Compound  Symmetry  System  Method  Result
LiCa2Pd2  Immm, #71  element: Li  r2SCAN, harmonic  one-dimensional root-mean-square displacement of lithium at 298 K from r2SCAN 0.133 angstrom
Ca2C6Te  P-3m1  -  PBE  calculated band gap 0.00 eV
Ca2CuZn  P63/mmc, #194  -  r2SCAN+rVV10  formation energy from the elements -0.14 eV per atom
Cs2PbSnF6  R3  -  HSE06  calculated lowest direct bandgap 4.61 eV